We ran HSE06 hybrid DFT on CaK2H4 [No. 139] and found that its mean atomic volume is 19.7 Å³/atom.
When Cd5Ru6P [No. 71] (P = 5 GPa) is calculated with r2SCAN meta-GGA, the mean atomic volume is 15.5 Å³/atom.
When Cu2AgSbS4 [No. 121] is calculated with r2SCAN meta-GGA, the mean atomic volume is 20.8 Å³/atom.
We ran DFT (PBEsol) on TiWMn4 [F-43m] and found that its mean atomic volume is 12.1 Å³/atom.
We ran PET-MAD-S 1.6 (machine-learned potential) on GaTa2C MAX phase [No. 194] (biaxial ε_∥ = +1%, (0001) plane) and found that its mean atomic volume is 14.3 Å³/atom.
We ran HSE06 hybrid DFT on ordered W0.5Mo2.5Al [No. 115] and found that its mean atomic volume is 14.9 Å³/atom.
We ran SevenNet-0 (machine-learned potential) on Rh3Co13 [Cmm2] (+2% biaxial strain in the (010) plane) and found that its mean atomic volume is 11.6 Å³/atom.
We ran DFT (PBEsol) on W2TaB4 [No. 71] and found that its mean atomic volume is 9.7 Å³/atom.